(11-20)-oriented rhombohedral Li4MgHg2Ge surface (space group R3m), slab thickness = 9.1 Å by PBEsol → mean distance to the nearest neighbour 2.696 Å, distance between the film's outermost nuclei 7.599 Å, shortest distance between two atoms 2.583 Å
tetragonal Al3PAs2 (space group I-4m2), neutral As vacancy defect, 54-atom supercell, elemental reference states by RPBE (remark: doubtful: it includes the strain energy of another functional's geometry) → defect formation energy 3.62 eV